DFT results

bare Cu(111), ordered monolayer of the alkyne C8H6 (R-C≡CH → RCC* + ½ H2, R = phenyl); BEEF-vdW on rev-vdW-DF2 geometries (remark: not checked against measurements; a small difference, which magnifies errors); ΔE_rxn per additional molecule for a coverage change from 3.64 to 4.55 nm⁻² (exothermic if negative): -0.4 eV; ΔE_rxn per additional molecule for a coverage change from 4.55 to 5.21 nm⁻² (exothermic if negative): 0.9 eV
the gas-phase dissociation SiO(OH)2 → SiO(OH) + OH; PBE0-D3(BJ)//ωB97X-D3(BJ) (remark: not checked against measurements); dissociation energy at 0 K: 5.20 eV
Li (Im-3m), r2SCAN structure; HSE06 + Boltzmann transport with a constant mean free path (remark: the same calculation in r2SCAN missed its lab check); Hall carrier concentration nH at 295 K (from the magnitude of the mean RH): 4.76 ×10²² cm⁻³; μH(295 K) per nm of mean free path: 1.36 cm²/Vs
isolated gold adatom at an A step on Au(111); PBEsol (remark: the same calculation in r2SCAN+rVV10 missed its lab check on barriers); activation energy for adatom hopping on the upper terrace: 0.141 eV; Ed for hopping along the lower side of the step edge: 0.529 eV; interlayer hopping barrier Ea, upper step edge → lower terrace: 0.317 eV; Ehrlich-Schwoebel (ES) barrier, hopping mechanism, as descent saddle minus terrace saddle: 0.011 eV; exchange barrier for interlayer transport down the step, measured from the upper-edge site: 0.275 eV; step-edge (Ehrlich–Schwoebel) barrier for interlayer exchange, descent saddle minus terrace saddle: -0.031 eV
clean molybdenum (110) surface, reaction Ru(tmm)(CO)3 → Ru(tmm)(CO)3* (between the inhibitors; Ru(tmm)(CO)3 = tricarbonyl(trimethylenemethane)ruthenium) at a full inhibitor layer of ethanol (bound by EtOH → C2H5O* + ½ H2; 5.9 per nm²), 1.54 nm² supercell, gas pressure 10 Pa; transition-state theory on rev-vdW-DF2//r2SCAN+rVV10 (remark: not checked against measurements; from a constrained structure, not a true saddle; the inhibitors move aside, over an unknown barrier; the top may be a constrained point on the way into the layer; with estimated vibrations); log10 of the net rate per site in s⁻¹ at 150 °C, for this reaction in the absence of competing ones: -14.7; log10 of the net rate per site in s⁻¹ at 250 °C, for this reaction in the absence of competing ones: -12.4; log10 of the net rate per site in s⁻¹ at 350 °C, for this reaction in the absence of competing ones: -10.8
clean α-Al2O3(0001) surface, S atom (bonded to 6 F) of intact adsorbed SF6, coverage = 0.73/nm2; r2SCAN+rVV10; shortest S–F bond length: 1.55 angstrom; longest S–F bond length: 1.67 angstrom; height above the topmost non-hydrogen atom of the adsorbate-free surface: 3.4 angstrom
near-interface Ge dangling bond backed by three Ge, Al2O3 on Ge(001), 0.5 Å inside the Ge from interface 2, where its bottom (001) surface meets Al2O3; TASK (remark: one site in one model; one charge is only metastable; the same calculation in HSE06 failed its lab check on Si and SiC); Fermi energy relative to the Ge VBM at which charge states +1 and 0 are equally stable: -0.52 eV
PtO2⁺ → O⁺ + PtO in the gas phase; ωB97M-V//ωB97X-D3(BJ) (remark: not checked against measurements; unsure, as CCSD(T) disagrees; the double hybrid and the other functionals disagree; spin-contaminated); dissociation energy D_0: 6.81 eV
amorphous InGaZnO4 of low density (4.75 g/cm³), O atom (bonded to 2 In and 1 Ga; to 3 In and 1 Ga without the defect; 3.37 Å from the defect) at an O vacancy (charge 0; the missing O was bonded to 2 In, 1 Ga and 1 Zn; nearest metals Zn at 1.8 Å, Ga at 1.9 Å, In at 2.6 Å, In at 2.6 Å and Ga at 3.3 Å); r2SCAN (remark: not checked against measurements; a learned potential made the glass; with the core hole its sign may differ); initial-state oxygen 1s core-electron binding energy minus its mean value in the film without defects: -0.19 eV; initial-state oxygen 1s core-electron binding energy minus that of the same atom without the defect: 0.06 eV
monoclinic HfO2 (P21/c, #14), point defect Si_Hf, charge +1, spin 1/2, about C1 symmetry, nucleus: Hf with 7 O at 2.02 to 2.39 Å, 2.07 Å from the atom with the most spin; DD-PBE0 on HSE06 geometries; net spin within the atom's Voronoi cell: -0.014 electrons
LaPdSb2 (P4/nmm), r2SCAN structure; LAK + Boltzmann transport with a constant mean free path (remark: not checked against measurements; without dispersion, so weakly bound layers or chains may lie too far apart); three-axis-averaged transverse orbital Δρ/ρ(0) at Bℓ = 100 T nm (ℓ the mean free path): 3.3 %; three-axis-averaged transverse orbital Δρ/ρ(0) at Bℓ = 1000 T nm (ℓ the mean free path): 81 %; longitudinal orbital MR (three-axis average, field × mean free path = 100 T nm): 1.5 %; longitudinal orbital MR (three-axis average, field × mean free path = 1000 T nm): 21 %
beta-Si3N4 (P63/m), Os on Si's site, net spin 2 μB at charge -4 and 1 μB at charge -5, in a metastable form at charge -5; DD-r2SCAN (remark: one charge is never the lowest (negative U); the spin is unsure; an unsure charge correction; such values missed their lab check); vertical absorption energy for exciting an electron from the defect at charge -5 to the conduction band: 1.92 eV; vertical transition energy for radiative hole capture, initial charge state -5: 5.03 eV
hexagonal La2O3 (P-3m1, #164), point defect O_i, lowest-energy structure taken separately for each charge; DD-r2SCAN (remark: not checked against measurements); V_rel (q = 0): 14.4 Å³; biaxial strain coefficient of the formation energy, (001) plane, tensile strain positive, charge state q = 0: -95 meV/%; lowest slope of formation energy vs. tensile strain among defect orientations, uniaxial stress along [100], charge 0: -52 meV/%; strain derivative of the defect formation energy for uniaxial stress along [100] (tensile strain positive), charge state 0, maximum over defect orientations: -2 meV/%
Heusler Zn2AuCu, structure optimized with r2SCAN; HSE06 + Boltzmann transport with a constant mean free path (remark: the same calculation in r2SCAN missed its lab check; the lattice has imaginary phonons at 295 K in one or more functionals); ordinary low-field Hall coefficient RH at 295 K (negative for electrons): 0.511 ×10⁻¹⁰ m³/C
H atom transfer from adsorbed N(CH3)2 to the Al-terminated RuAl(100) surface, leaving CH3NCH2*; RPBE//rev-vdW-DF2 (remark: not checked against measurements); ΔE of reaction with adsorbates at infinite separation: 0.45 eV
bare (100) face of TiN, reaction Ru(tmm)(CO)3 → Ru(tmm)(CO)2* + CO* (Ru(tmm)(CO)3 = tricarbonyl(trimethylenemethane)ruthenium) at a full inhibitor layer of thiophene (bound by thiophene → C4H3S* + ½ H2; 3.9 per nm²), less one molecule per cell,, slab cell with a surface area of 1.78 nm²; optB88-vdW//r2SCAN+rVV10 (remark: not checked against measurements); E(adsorbed products) − E(separated reactants): -0.19 eV
alpha-GeSe (Pnma), Ga on Ge's site; DD-RSH-CAM; shortest Ga–Se bond length, q = +1: 2.35 angstrom; distance of the Ga atom from the lattice site, charge +1: 0.90 angstrom; shortest Ga–Se bond length, q = 0: 2.54 angstrom; distance of the Ga atom from the lattice site, charge 0: 0.15 angstrom; shortest Ga–Se bond length, q = -1: 2.69 angstrom; distance of the Ga atom from the lattice site, charge -1: 0.34 angstrom
ordered Hf0.5Zr0.5O2 (Pc, #7), F_O-Mg_Hf complex, polar orthorhombic phase, alternating Hf/Zr (001) layers, charge state -1, O site coordinated by 2 Hf (2.04–2.13 Å) and 1 Zr (2.17 Å); r2SCAN (remark: such values missed their lab check, which had only other elements; the frozen core may make Hf's shifts 10 to 20% too large); initial-state Hf 4f BE shift vs. pristine bulk (one atom, 3.0 Å from defect center): 0.06 eV; initial-state Hf 4f BE shift vs. pristine bulk (one atom, 3.8 Å from defect center): -0.28 eV
AlIr (Pm-3m, #221), Cu randomly substituted for Al, concentration 24% on the aluminum sublattice, 11.8 per 100 sites overall; PBEsol; d_min(Cu–Cu): 2.91 angstrom; minimum interatomic distance r_min for Cu-Al pairs: 2.90 angstrom; minimum interatomic distance r_min for Cu-Ir pairs: 2.53 angstrom; d_min(Al–Al): 2.92 angstrom; minimum interatomic distance r_min for Al-Ir pairs: 2.52 angstrom; d_min(Ir–Ir): 2.94 angstrom
MgO (Fm-3m, #225), point defect Ni_Mg, +2 charge state, 1 × 10²⁰ defects per cm³, excluding phonon scattering by free carriers; HSE06 (partly with r2SCAN force constants) + T-matrix and Boltzmann transport (remark: the same calculation in r2SCAN missed its lab check on dopants that give free carriers); κ_lat at room temperature with the defects modeled as pure mass disorder: 47.5 W/(m K)
gaseous CoCl2(NH2), name: amidodichlorocobalt; ωB97M-V//ωB97X-D3(BJ); Co 3d weight in the hole orbital created by vertical ionization: 89 %; Co 4s weight in the hole orbital created by vertical ionization: 6 %; Cl 3p weight in the hole orbital created by vertical ionization: 5 %; RMS radius of the vertically ionized orbital: 0.9 angstrom
Si(100)-(2×1), with one NH2 and one H on each dimer, and every NH2 on the same side of the row, Si atom (bonded to H and 3 Cl, and to N of the surface) of intact adsorbed SiHCl3, coverage 0.85 per nm²; PBEsol ΔSCF on r2SCAN+rVV10 geometries (remark: not checked against measurements); Si 2p3/2 XPS peak shift on the binding-energy scale (zero at Si bonded to H and 3 Cl in gas-phase SiHCl3): -2.93 eV
the aqueous cleavage of the Si-F bond of Si(OH)3-F by water (helped by HF), 3 further explicit waters, etchant at 1 mol/L, associative path; r2SCAN-D4/SMD//B3LYP-D4 (remark: this method missed its lab check); ΔG‡(25 °C, largest rise from reactants or any earlier minimum): 66.7 kJ mol⁻¹; per-bond log10 TST rate (rate in s⁻¹) for 1 M etchant at T = 25 °C: 1.1
cyclo[CCHCHCHCH](ads) → cyclo[CCCHCHCH](ads) + H(ads) over Si-terminated Mo3Si (110); RPBE//rev-vdW-DF2 (remark: not checked against measurements); ΔE of reaction with adsorbates at infinite separation: 0.44 eV
rock-salt YSe (Fm-3m), r2SCAN structure; LAK + Boltzmann transport with a constant relaxation time (remark: the same calculation in r2SCAN missed its lab check on Hall coefficients for a constant mean free path; the lattice has imaginary phonons at 295 K in one or more functionals); ordinary low-field Hall coefficient RH at 295 K (negative for electrons): -2.43 ×10⁻¹⁰ m³/C
interstitial H at the (211) twin boundary in C11b WSi2, most stable site, one solute atom per 0.85 nm²; r2SCAN; smallest H-W spacing around the H solute: 1.86 angstrom; smallest H-Si spacing around the H solute: 1.95 angstrom; Bader partial charge of the H impurity atom: -0.40 e; Voronoi volume of the H solute: 9.6 Å³
monoclinic ZrO2(010) sandwiched between TiN(001) electrodes with an excess of 5.5 O atoms/nm², N atom (bonded to 1 N at 1.35 Å and 3 Ti at 2.01 to 2.06 Å; 2.7 Å from the defect's centre; in the electrode's outer plane) at interstitial O (2.4 Å into the electrode from the electrode's outer plane) in a stack; LAK ΔSCF on r2SCAN geometries (remark: atoms' shifts narrowly missed their lab check; one small model of the interface; includes a wider rearrangement of the stack; atoms move off their sites); N 1s BE (vs. EF, calibrated to one measured line): 397.34 eV; N 1s XPS peak shift on the binding-energy scale, measured from the mean position inside the defect-free electrode: 0.22 eV
gaseous TiCl3(CO), name: carbonyltrichlorotitanium; ωB97M-V//ωB97X-D3(BJ) (remark: not checked against measurements); adiabatic electron affinity Eea: 2.71 eV
product complex (PC) of MoF6(g) + SiH(NH2)3(g) → MoHF5(g) + SiF(NH2)3(g), singlet; second reactant: a molecular model of a hydride on nitride; surface modeled: silicon nitride; ωB97M-V//ωB97X-D3(BJ) (remark: not checked against measurements); relative enthalpy ΔH at 298 K (isolated reactants taken as zero): -152.6 kJ mol⁻¹
zinc and silicon co-doped AlN, rocksalt phase, at 25% and 25% of the cation sites, respectively, zero external stress, random alloy modelled by one Al24Zn12Si12N48 SQS; LDA (remark: not checked against measurements); lattice parameter a: 4.042 angstrom
gaseous BiOF, name: fluorooxobismuth; ωB97M-V//ωB97X-D3(BJ); Bi 6p contribution to the orbital occupied by the extra electron at the optimized anion geometry: 72 %; O 2p contribution to the orbital occupied by the extra electron at the optimized anion geometry: 22 %; rms radius of the added electron's orbital at the anion equilibrium geometry: 2.0 angstrom
interstitial H in amorphous Ga-Zn oxide (Ga:Zn = 1:2), 156-atom sample no. 2; HISS + transition-state theory with r2SCAN prefactors (remark: a learned potential made the glass; the activation energy is too high, to judge by measurements); activation energy of the defect diffusion coefficient, charge +1, 100–400 °C: 1.58 eV; log10 of the pre-exponential factor of the diffusion coefficient in cm²/s, q = +1, from 100 to 400 °C: -1.9